| Compound | Space group | Method | Electronic density of states near the Fermi level (within about 0.4 eV) [states/eV per atom] |
|---|---|---|---|
| monoclinic Zr3PdNi3As4 | Pm, monoclinic | r²SCAN+rVV10 | 0.342 |